Computed values

r2SCAN+rVV10 run on hydroxylated α-cristobalite SiO₂(101) (single silanols, 4.9 OH/nm²), band of the O-H stretch of hydrogen-bonded OH bonded to Si (the lower in wavenumber of 2 such; one mode per cell) at the reacting site after the step O-HfCl3* + glycol → O-HfCl2(OCH2CH2OH)* + HCl (earlier: HfCl4 binds at O-H and loses Cl as HCl), A_cell = 1.6 nm² (remark: such values missed their lab check in r2SCAN+rVV10; the product may have lower forms) finished: ω_harm = 3261 cm⁻¹, ω_harm (D in place of H) = 2379 cm⁻¹